At the r²SCAN level, a (100) slab of CsCl-type RhSc (terminated by half a layer of Rh over Sc) shows a perpendicular relaxation of the outermost rhodium atoms away from the slab's central plane of -0.34 Å.
According to r²SCAN, a (201) slab of monoclinic N5Zr4 (C2/m, #12) (terminated by N over ZrN) has a perpendicular relaxation of the outermost nitrogen atoms away from the slab's central plane of -0.02 Å.